Computed values

PBEsol ΔSCF on r²SCAN+rVV10 geometries predicts that a Cl atom (in Cl2Si2; bonded to Si; one of 2 alike) of reacted Si2Cl6 (split into Cl2Si2 (on Si and Ti), 3 × Cl (on Ti) and Cl (on Si and Ti)) on clean C54 TiSi2(001) surface (surface coverage 0.64 nm⁻²) (remark: not checked against measurements; the thin slab distorts; the surface is metastable, as it has a lower form; other products may be lower) has a core-level Cl 2p3/2 binding-energy shift (relative to Cl bonded to Si in gaseous Si2Cl6, after adding the adsorbate-free surface's work function) of -3.75 eV. PBEsol ΔSCF on r²SCAN+rVV10 geometries gives a Cl atom (in Cl3HfOZn; bonded to Hf; one of 3 alike) of the adsorbed product of the step Zn-O-H* + HfCl4 → Zn-O-HfCl3* + HCl (earlier: ZnMe2 binds at O-H and loses Me as CH4, then H2O replaces the grafted group's Me with OH, releasing CH4) on (101) surface of α-cristobalite SiO2 with a single-silanol density of 4.9 nm⁻² (surface coverage 0.61 nm⁻²) (remark: not checked against measurements; the product may have lower forms) a core-level Cl 2p3/2 binding-energy shift (relative to Cl bonded to Hf in gaseous HfCl4) of -1.09 eV. PBEsol ΔSCF on r²SCAN+rVV10 geometries gives a Cl atom (bonded to Ta) of intact adsorbed TaCl5 on a-HfO2 functionalized with OH at 6.7 groups/nm² (surface coverage 0.84 nm⁻²) (remark: not checked against measurements; one small patch, and a learned potential made the glass; a bond of the surface opens) a core-level Cl 2p3/2 binding-energy shift (relative to Cl bonded to Ta in gaseous TaCl5, 2.27 Å from its heavy neighbour) of -2.55 eV. PBEsol ΔSCF on r²SCAN+rVV10 geometries gives a Cl atom (in ClMoO2; bonded to Mo) of the adsorbed product of the step O-H* + MoO2Cl2 → O-MoO2Cl* + HCl on Si0.5Ge0.5(100), with OH on each dimer's Si and H on its Ge, on alternate sides of the row (coverage 0.82 per nm²) (remark: not checked against measurements; one random arrangement of the alloy; the product may have lower forms; less sure, as electrons probably drifted into a level that the hole pulls down) a core-level Cl 2p3/2 binding-energy shift (relative to Cl bonded to Mo in gaseous MoO2Cl2) of -2.33 eV. r²SCAN ΔSCF on r²SCAN+rVV10 geometries gives a Cl atom (bonded to 3 Ru of the surface) of reacted HfCp2Cl2 (split into C10H10ClHf (on Ru) and Cl (on Ru)) on bare Ru(0001) (coverage 0.99 per nm²) (remark: not checked against measurements; other products may be lower) a core-level Cl 2p3/2 binding-energy shift (relative to Cl bonded to Hf in gaseous HfCp2Cl2, after adding the adsorbate-free surface's work function) of -0.17 eV, an initial-state part of the Cl 2p3/2 shift (relative to Cl bonded to Hf in gaseous HfCp2Cl2, after adding the adsorbate-free surface's work function) of 2.60 eV and a final-state (screening) part of the Cl 2p3/2 shift (relative to Cl bonded to Hf in gaseous HfCp2Cl2, after adding the adsorbate-free surface's work function) of -2.77 eV. HSE06 ΔSCF on r²SCAN+rVV10 geometries gives a Cl atom (in BCl2; bonded to B; one of 2 alike) of reacted BCl3 (split into BCl2 (on Ge) and Cl (on Ge)) on bare Ge(100), with buckled dimers (p(2×2)) (coverage 0.78 per nm²) (remark: not checked against measurements; other products may be lower; less sure, as electrons probably drifted into a level that the hole pulls down) a core-level Cl 2p3/2 binding-energy shift (relative to Cl bonded to B in gaseous BCl3) of -2.12 eV. RPBE ΔSCF on r²SCAN+rVV10 geometries predicts that a Cl atom (bonded to Al and 2 Ru of the surface) of reacted MoCl5 (split into Cl4Mo (on Al and Ru) and Cl (on Al and Ru)) on clean (110)-oriented RuAl surface (surface coverage 1.00 nm⁻²) (remark: not checked against measurements; other products may be lower) has a core-level Cl 2p3/2 binding-energy shift (relative to Cl bonded to H in gaseous HCl, after adding the adsorbate-free surface's work function) of -3.82 eV. HSE06 ΔSCF on r²SCAN+rVV10 geometries predicts that a Cl atom (in C2H6ClSi; bonded to Si; accepting an H bond from N) of the adsorbed product of the step N-H* + SiMe3Cl → N-SiMe2Cl* + CH4 on β-Si3N4(0001) slab terminated by 6.0 NH2 and 6.0 NH per square nanometer of surface (surface coverage 0.67 nm⁻²) (remark: not checked against measurements; the product may have lower forms) has a core-level Cl 2p3/2 binding-energy shift (relative to Cl bonded to Si in gaseous SiMe3Cl) of -1.57 eV. r²SCAN ΔSCF on r²SCAN+rVV10 geometries predicts that a Cl atom (bonded to Hf, and to Al of the surface; one of 4 alike) of intact adsorbed HfCl4 on clean (110)-oriented NiAl surface (surface coverage 1.08 nm⁻²) (remark: not checked against measurements) has a core-level Cl 2p3/2 binding-energy shift (relative to Cl bonded to Hf in gaseous HfCl4, after adding the adsorbate-free surface's work function) of -2.53 eV, an initial-state part of the Cl 2p3/2 shift (relative to Cl bonded to Hf in gaseous HfCl4, after adding the adsorbate-free surface's work function) of -0.12 eV and a final-state (screening) part of the Cl 2p3/2 shift (relative to Cl bonded to Hf in gaseous HfCl4, after adding the adsorbate-free surface's work function) of -2.41 eV. r²SCAN ΔSCF on r²SCAN+rVV10 geometries predicts that a Cl atom (in Cl3Si; bonded to Si; one of 3 alike) of reacted SiCl4 (split into Cl3H2NSi (with NH2 from the slab, with no bond to the surface) and Cl (on Al)) on AlN(0001), with NH2 on three in four of the top Al atoms and NH3 on the rest (coverage 1.00 per nm²) (remark: not checked against measurements; the slab has an unscreened polarization field; other products may be lower) has a core-level Cl 2p3/2 binding-energy shift (relative to Cl bonded to Si in gaseous SiCl4) of -2.00 eV, an initial-state part of the Cl 2p3/2 shift (relative to Cl bonded to Si in gaseous SiCl4) of -1.25 eV and a final-state (screening) part of the Cl 2p3/2 shift (relative to Cl bonded to Si in gaseous SiCl4) of -0.75 eV. PBEsol ΔSCF on r²SCAN+rVV10 geometries gives a Cl atom (bonded to Ir of the surface) of reacted WCl6 (split into Cl5W (on Ir and O) and Cl (on Ir)) on Ir(111), with a quarter layer of O in fcc hollows (2×2) (coverage 0.98 per nm²) (remark: not checked against measurements; other products may be lower) a core-level Cl 2p3/2 binding-energy shift (relative to Cl bonded to W in gaseous WCl6, after adding the adsorbate-free surface's work function) of -2.91 eV. RPBE ΔSCF on r²SCAN+rVV10 geometries gives a Cl atom (in Cl2OP; bonded to P, and to Cu of the surface) of reacted POCl3 (split into Cl2OP (on Cu) and Cl (on Cu)) on uncovered (111) face of copper (surface coverage 1.14 nm⁻²) (remark: not checked against measurements; other products may be lower) a core-level Cl 2p3/2 binding-energy shift (relative to Cl bonded to P in gaseous POCl3, after adding the adsorbate-free surface's work function) of -3.72 eV.